- β-gallia (C2/m), substitutional sulfur on the oxygen site (S_O), charge 0, at a 3-fold site of O, Cs symmetry: PBEsol at r2SCAN's lattice bond length S-Ga (the shortest at the defect) 2.185 Å